La2InSn8 in No. 123 was studied in r2SCAN meta-GGA, where its In 5p orbital occupancy per atom equals 1.6, its occupied In 5p band center relative to the Fermi level equals -3.81 eV, its Sn 5s orbital occupancy per atom equals 1.5, its occupied Sn 5s band center relative to the Fermi level equals -6.85 eV, its Sn 5p orbital occupancy per atom equals 2.4 and its occupied Sn 5p band center relative to the Fermi level equals -2.63 eV.
Sc5Co4Ru in No. 123 was studied in r2SCAN meta-GGA, where its Sc 3d orbital occupancy per atom equals 2.0, its occupied Sc 3d band center relative to the Fermi level equals -1.70 eV, its Co 3d orbital occupancy per atom equals 7.9, its occupied Co 3d band center relative to the Fermi level equals -1.63 eV, its Ru 4d orbital occupancy per atom equals 7.6 and its occupied Ru 4d band center relative to the Fermi level equals -1.80 eV.
Within r2SCAN meta-GGA, ZrTiPdCu in No. 99 is found to have a Zr 4d orbital occupancy per atom of 3.2, an occupied Zr 4d band center relative to the Fermi level of -1.64 eV, a Ti 3d orbital occupancy per atom of 2.8, an occupied Ti 3d band center relative to the Fermi level of -1.49 eV, a Pd 4d orbital occupancy per atom of 9.3 and an occupied Pd 4d band center relative to the Fermi level of -3.55 eV.
Within r2SCAN meta-GGA, Ta2VMo in P4/mmm is found to have a Ta 5d orbital occupancy per atom of 4.0, an occupied Ta 5d band center relative to the Fermi level of -2.08 eV, a V 3d orbital occupancy per atom of 3.9, an occupied V 3d band center relative to the Fermi level of -1.58 eV, a Mo 4d orbital occupancy per atom of 5.4 and an occupied Mo 4d band center relative to the Fermi level of -2.10 eV.